First-principles data

Within DFT (r2SCAN), substitutional Pt on the La site (PtLa) in cubic lanthanum oxide [Ia-3] (on the 24d site with 6 O neighbours at a mean 2.45 Å) is found to have a minimum Pt–O interatomic distance in charge state +4 of 1.92 Å, an off-center distance of the Pt dopant, charge state +4 of 0.03 Å, a minimum Pt–O interatomic distance in charge state +3 of 1.91 Å, an off-center distance of the Pt dopant, charge state +3 of 0.00 Å, a minimum Pt–O interatomic distance in charge state +2 of 2.01 Å and an off-center distance of the Pt dopant, charge state +2 of 0.05 Å.
Within DD-RSH-CAM, Pt on Ba's site in rhombohedral BaTiO3 [R3m] (remark: this charge state isn't settled) is found to have a minimum Pt–O interatomic distance in charge state +6 of 1.93 Å, an off-center distance of the Pt dopant, charge state +6 of 1.03 Å, a minimum Pt–O interatomic distance in charge state +5 of 1.93 Å, an off-center distance of the Pt dopant, charge state +5 of 1.05 Å, a minimum Pt–O interatomic distance in charge state +2 of 1.87 Å and an off-center distance of the Pt dopant, charge state +2 of 1.00 Å.
Pt on Zr's site in Pb2ZrTiO6 [R3m] was studied in DFT (r2SCAN), where its minimum Pt–O interatomic distance in charge state 0 equals 2.00 Å, its off-center distance of the Pt dopant, charge state 0 equals 0.23 Å, its minimum Pt–O interatomic distance in charge state -4 equals 1.99 Å and its off-center distance of the Pt dopant, charge state -4 equals 1.27 Å.